Calculated properties

At the HSE06 level, NaLi$_3$Sr$_2$O$_4$ (No. 8) (remark: doubtful: it includes the strain energy of another functional's geometry) shows an excess enthalpy over a mechanical mixture of P$\bar{3}$m1 Na$_2$SrO$_2$ and P$\bar{3}$m1 Li$_2$SrO$_2$ of 21.84 meV atom⁻¹.